{"formula": "Na2ZnFeF6", "sg": "Amm2", "xc": "HSE06", "magnetic moment [μ_B/atom]": 0.40}
{"formula": "ZrRu6P4", "sg": "P-6m2", "case": "neutral P vacancy (V_P) (6-fold site), cell size N_atoms = 33", "xc": "HSE06", "mean density of states in a window of roughly ±0.4 eV centred on EF [states/eV per atom]": 0.305}
{"formula": "IrAsTe", "sg": "P213", "case": "substitutional O on the As site (O_As), substitution level 1/8", "xc": "SevenNet-0 (machine-learned potential)", "substitution energy E_sub [eV]": 2.01}
{"formula": "ScW", "sg": "P4/nmm", "case": "(001) surface plane, thickness t = 7.5 Å", "xc": "HSE06", "calculated band gap Eg [eV]": 0.00}
{"formula": "Sc8P3S4O", "sg": "R-3m", "case": "substitutional I on the S site (I_S) (site 1 of 2), substitution level 1/8", "xc": "AM05", "remark": "doubtful: it includes the strain energy of another functional's geometry", "substitution energy E_sub [eV]": 1.98}
{"formula": "FeCoPt2", "sg": "I4/mmm", "xc": "SOGGA11", "mean density of states in a window of roughly ±0.4 eV centred on EF [states/eV per atom]": 0.974, "spin polarization ratio near the Fermi energy [%]": -47.79, "largest single-site spin moment (m_max) [μ_B]": 3.000}
{"formula": "LiLa2FeO6", "sg": "R-3", "case": "substitutional Pt on the Fe site (Pt_Fe), substitution level 1/4", "xc": "r²SCAN+rVV10", "remark": "not the ground state", "substitution energy E_sub [eV]": 3.53}
{"formula": "SrCuSn2", "case": "(001) film, about 9 Å thick", "xc": "HSE12s", "electron work function [eV]": 4.05}
{"formula": "CaFeNiSi2", "sg": "I-4m2", "case": "(100) surface plane, thickness t = 11.6 Å", "xc": "LDA", "mean density of states in a window of roughly ±0.2 eV centred on EF [states/eV per atom]": 0.742, "spin polarization ratio near the Fermi energy [%]": -10.24, "largest single-site spin moment (m_max) [μ_B]": 1.594}
{"formula": "YPd2Sn", "case": "slab cut parallel to the (110) plane, thickness ≈ 7 Å, Au substituted for the outermost Pd", "xc": "PBEsol", "calculated band gap Eg [eV]": 0.00}
{"formula": "Ba2IrMnO6", "sg": "Fm-3m", "case": "neutral Mn vacancy, 40-atom cell", "xc": "r2SCAN", "largest single-site spin moment (m_max) [μ_B]": 3.295}
{"formula": "GaAlAsSb", "sg": "Cm", "case": "(010) surface, 10.6 Å film", "xc": "PBEsol", "remark": "doubtful", "mean density of states in a window of roughly ±0.2 eV centred on EF [states/eV per atom]": 0.387}
{"formula": "Ag7In2Sn", "sg": "Cm", "xc": "GAM", "enthalpy of formation [eV/atom]": -0.05}
{"formula": "BaAgSeF", "sg": "P4/nmm", "case": "(100) surface plane, thickness t = 8.6 Å", "xc": "r2SCAN", "E_vac − E_VBM [eV]": 3.85}
{"formula": "KLiRhF6", "sg": "P312", "xc": "SevenNet-0 (machine-learned potential)", "c44 [GPa]": 12.60, "Hill-averaged Poisson ratio": 0.319, "vL (polycrystal) [km/s]": 3.635, "polycrystalline transverse sound velocity [km/s]": 1.874, "Debye temperature ΘD from the average sound velocity [K]": 249.0}
{"formula": "Ca2Zn3Ge", "sg": "Pmc21", "case": "(110) surface plane, thickness t = 7.6 Å", "xc": "r2SCAN", "mean density of states in a window of roughly ±0.2 eV centred on EF [states/eV per atom]": 0.559}
{"formula": "ZrCoPt2", "sg": "I4/mmm", "case": "(100) surface plane, thickness t = 3.9 Å", "xc": "HSE06", "remark": "doubtful: it includes the strain energy of another functional's geometry", "surface energy [J m-2]": 2.21}
{"formula": "pyrite-type SiN2", "case": "(001) surface plane, thickness t = 8.9 Å", "xc": "PBEsol", "surface energy [J m-2]": 2.53}
{"formula": "Hf3Rh3Ni2B", "sg": "P-62m", "case": "neutral Ni vacancy (V_Ni), cell size N_atoms = 27", "xc": "r2SCAN", "mean density of states in a window of roughly ±0.4 eV centred on EF [states/eV per atom]": 0.444}
{"formula": "TiAuZnGa", "sg": "P-1", "xc": "PET-OMAD-S (machine-learned potential)", "cell volume per atom [A^3/atom]": 15.4}
{"formula": "Sc2CoPt3Si4", "sg": "P-4m2", "case": "substitutional As on the Si site (As_Si) (site 3 of 3), substitution level 1/16", "xc": "PBEsol", "mean density of states in a window of roughly ±0.4 eV centred on EF [states/eV per atom]": 0.485}
{"formula": "Mg2SeTe", "sg": "R3m", "case": "(11-20) surface plane, thickness t = 15.3 Å", "xc": "LDA", "electron affinity χ [eV]": 3.86}
{"formula": "Ti5Ge3", "sg": "P63/mcm", "case": "substitutional Ni on the Ge site (Ni_Ge), substitution level 1/12", "xc": "HSE06", "substitution energy E_sub [eV]": 1.89}
{"formula": "TiMoSn", "sg": "I4/mmm", "case": "(110) surface, 6.7 Å film", "xc": "r2SCAN", "mean density of states in a window of roughly ±0.2 eV centred on EF [states/eV per atom]": 0.988}